We ran LAK on r2SCAN geometries on an O atom (bonded to 2 In and 1 Ga; to 2 In, 1 Ga and 1 Zn without the defect; 2.74 Å from the defect) at an O vacancy holding one H (charge +1; as H on metal; the missing O was bonded to 2 In and 2 Zn; nearest metals Zn at 1.9 Å, In at 2.0 Å, In at 2.4 Å, Zn at 2.5 Å and Zn at 3.8 Å) in amorphous InGaZnO4 (remark: such values missed their lab check; a learned potential made the glass) and found that its oxygen-17 quadrupolar coupling C_Q is 4.72 MHz.